| Formula | Space group | Case | Functional | Remark | Result |
|---|---|---|---|---|---|
| a rearranged form of amorphous Al2O3 with OH, after replacing 5.4 OH per nm² by Br | - | 1.11 nm² cell | r2SCAN+rVV10 | a rebuilt layer, which a real surface needn't reach; one patch of a glass that a learned potential made | mean atoms-in-molecules (AIM) charge by Bader partitioning for added Br with Al coordination number 1 -0.79 e; average Br–Al bond length of added Br bonded to 1 Al 2.288 Å |
| gaseous GeH3(iBu) | - | name: isobutylgermane | ωB97X-D3(BJ) | - | Ge(center)–H(ligand) distance 1.540 Å; Ge(center)–C(ligand) distance 1.956 Å; smallest ∠(C–Ge–H) 110 °; largest C–Ge–H bond angle 112 °; smallest ∠(H–Ge–H) 108 °; largest ∠H–Ge–H 109 ° |
| ScPd | Pm-3m | r2SCAN-relaxed structure | GGA-PBEsol | - | mean Fermi velocity v<sub>F</sub> 6.80 ×10⁵ m/s |
| SiO2 on Si(111) | - | Si atom (bonded to 3 Si at 2.31 Å; 0.0 Å from the defect's centre; 1.3 Å into the Si from the interface) at a Si dangling bond (backed by three Si, a centre of the Pb family) (charge +1; 1.3 Å into the Si from the interface) in a stack | HSE | one small model of the interface | IAO atomic charge of silicon in the electronic ground state 0.27 e |
| zinc oxide (ZnO) | - | interstitial carbon atom (C<sub>i</sub>), in the lowest-energy configuration along its migration path | r²SCAN | a rival form or path lies close; not checked against measurements | min eig(P<sub>ij</sub>), elastic dipole tensor, q = +4, E<sub>F</sub> − E<sub>VBM</sub> = 0 (positive for expansion) 34.7 eV; second-largest principal value of the elastic dipole tensor P<sub>ij</sub> at q = +4 with the Fermi level at the valence band edge (positive sign for expansion) 37.4 eV; largest principal value of the elastic dipole tensor in charge state +4 with the Fermi level at the VBM (positive for lattice expansion) 37.4 eV |
| Se-site substitutional SH in a single layer of InSe in vacuum | - | - | HSE | a shallow level, mostly set by the cell's size; depends on the cell's size; one charge is never the lowest in HSE06 (negative U); such values missed their lab check | transition level ε(1+/0) measured from the VBM 1.88 eV; transition level ε(1+/0) measured down from the CBM 0.38 eV; absolute (+1/0) transition level (vacuum level = 0) -4.55 eV |
| single Zn atom on freestanding 1H-WSe<sub>2</sub> monolayer with one Se vacancy in the top Se layer | - | adsorption geometry, approach from the underside | r2SCAN+rVV10 | - | Bader charge of Zn 0.05 e; Hirshfeld moment on Zn 0.00 μB; net magnetic moment (spin) 0 μB; shortest Zn-Se distance 3.44 Å |
| orthorhombic Pca2_1 ZrO<sub>2</sub> with Y and Si on 6.25% and 3.12% of the cation sites and compensating V_O on 1.56% of the O sites | - | zero stress, one Zr<sub>29</sub>Y<sub>2</sub>SiO<sub>63</sub> special quasirandom structure (SQS) | r2SCAN+rVV10 | - | mean strain-clamped static permittivity, electronic plus ionic 26.6; static k value along the long a-axis at fixed strain 21.3; low-frequency dielectric constant along [010], clamped cell 27.1; static relative permittivity ε<sub>r</sub> along the polar c-axis at constant strain 31.4 |
| low-density amorphous InGaZnO<sub>4</sub> (5.53 g/cm³) | - | O atom (bonded to 1 In and 2 Ga at 1.82 to 2.18 Å), quenched sample no. 1, free of defects | HSE06 on r2SCAN geometries | such values missed their lab check; a learned potential made the glass | ¹⁷O quadrupolar coupling constant C_Q 5.24 MHz |
| gallium arsenide (GaAs) | - | chlorine on the arsenic site (ClAs), 1×10²⁰ cm⁻³ neutral defects, Cl displaced from the lattice site after relaxation | HSE06 (partly with r2SCAN force constants) + T-matrix and Boltzmann transport | the same calculation in r2SCAN missed its lab check; rough, as an atom is too loosely held to be harmonic | lattice thermal conductivity κ<sub>L</sub> at 300 K in the mass-only approximation for defect scattering 42.3 W/(m·K); κ<sub>L</sub> (300 K, defect IFC perturbation only) 13.2 W/(m·K) |
| antiperovskite Sc<sub>3</sub>PbB | - | r2SCAN-relaxed structure | GGA-PBEsol | - | specific Sharvin conductance, (001) plane 0.128 ×10¹⁵ S/m²; specific Sharvin conductance, (110) plane 0.127 ×10¹⁵ S/m²; specific Sharvin conductance, (111) plane 0.130 ×10¹⁵ S/m² |
| gaseous Ti(C11H20N3)(iPr-guan)(NMe2)2 (C11H20N3 has SMILES CC(C)(C)n1ccn(C(C)(C)C)c1=[N-]) | - | from the crystal with space group P212121, 4 formula units per primitive cell | rev-vdW-DF2 | - | permanent electric dipole moment (μ) 4.52 D; average Ti–N bond length 2.030 Å |
| reaction Ti(CH3CH(CH3)O)3(CH3C(CH3)O)* → Ti(CH3CH(CH3)O)3* + CH3C(CH3)O* on N/Ti-terminated TiN(100) | - | - | r2SCAN+rVV10//rev-vdW-DF2 | this method puts whole depositions too far uphill | reaction energy for separately adsorbed reactants and products 1.44 eV |
| gaseous Te(OH)(OMe) | - | name: hydroxo(methoxo)tellurium | binary-encounter-Bethe (BEB) theory on Hartree-Fock orbitals with an ωB97M-V threshold | not checked against measurements | total electron impact ionisation cross-section at 10 eV 0.439 Å²; total electron impact ionisation cross-section at 12 eV 0.973 Å²; total electron impact ionisation cross-section at 15 eV 2.01 Å²; total electron impact ionisation cross-section at 20 eV 4.07 Å²; total electron impact ionisation cross-section at 30 eV 7.23 Å²; total electron impact ionisation cross-section at 50 eV 9.85 Å² |
| perovskite-type SrTiO<sub>3</sub> in which barium replaces 1 of the strontium atoms in 4 formula units | - | (001) film clamped to the lattice of SrVO3, space group Cmm2 | DD-PBE0 on r2SCAN+rVV10 geometries | not checked against measurements; for one orientation of the dopants | computed band-gap energy 3.57 eV |
| zinc-blende boron nitride | - | complex formed by a nitrogen vacancy and carbon on the nitrogen site (VN–CN), lowest formation energy configuration for each q | DD-r2SCAN | not checked against measurements | charge-state +1 relaxation volume, Fermi level pinned to the valence band edge 3.6 Å³; defect relaxation volume in charge state +1 at E<sub>F</sub> = E<sub>CBM</sub> 4.2 Å³; (dE_f/dε_∥)_min over orientations, (001) biaxial strain, tension positive, q = +1, E<sub>F</sub> = E<sub>VBM</sub> -164 meV/%; biaxial strain coefficient of the defect formation energy ((001) plane, tensile positive), highest value over all orientations, charge state +1, Fermi energy at the valence-band edge -108 meV/%; dE_f/dε for uniaxial stress ∥ [110] (ε > 0 in tension, q = +1, E<sub>F</sub> = E<sub>VBM</sub>, min. over orientations) -85 meV/%; max. dE_f/dε over orientations (uniaxial stress ∥ [110], tensile ε > 0, q = +1, E<sub>F</sub> = E<sub>VBM</sub>) -40 meV/% |